{"compound": "P-doped amorphous SiO2 (PSG) with eight Si atoms for every P atom (simulation cell Si32P4O74)", "system": "reaction P=O + HF → P(F)-OH of one molecule with one P=O bond, at one 1.45 Å bond picked for a low transition state, with the attacked P bonded to 4 O, and the double bond's O to 1 P, with the molecule beside it, before it reacts", "method": "r²SCAN+rVV10", "remark": "the glass is a bond-switching model", "distance from the attacked P to the double bond's O [Å]": 1.48, "internuclear distance r between the attacked phosphorus and the fluorine of the attacking molecule [Å]": 3.06, "d(F_molecule–H_transferred) [Å]": 1.03, "distance from the double bond's O to the transferred H [Å]": 1.34}
{"compound": "borophosphosilicate glass (BPSG) with 3 B and 2 P atoms per 14 Si atoms (Si28B6P4O75 cell)", "system": "reaction P=O + NH3 → P(NH2)-OH of one molecule with one P=O bond, at one 1.45 Å bond picked for a low transition state, with the attacked P bonded to O at 1.45, O at 1.56, O at 1.57 and O at 1.58 Å, and the double bond's O to P at 1.45 Å, the 2nd of 2 such, in the product", "method": "r²SCAN+rVV10", "remark": "the glass is a bond-switching model", "distance from the attacked P to the double bond's O [Å]": 1.61, "internuclear distance r between the attacked phosphorus and the nitrogen of the attacking molecule [Å]": 1.73, "d(N_molecule–H_transferred) [Å]": 2.32, "distance from the double bond's O to the transferred H [Å]": 0.97}